DFT results

Task: estimate the DFT (PBEsol) result for InGaAlN3 [Imm2].
Answer: computed lowest direct band-gap energy E_dir 1.155 eV

Q: What does DFT (LDA) give for tetragonal ScZnTlC2 [P-4m2, no. 115] (remark: doubtful)?
A: The density of states within about 0.2 eV of the Fermi energy is 0.188 states/eV per atom.

Q: What does PBE+U give for CsRbMnO3 [Cmce]?
A: The maximum local spin moment is 3.130 μB.

Task: estimate the LAK result for monoclinic Cs2Cu2Cl3I3 [Cm, no. 8] (remark: doubtful: it includes the strain energy of another functional's geometry).
Answer: E_f -1.22 eV atom⁻¹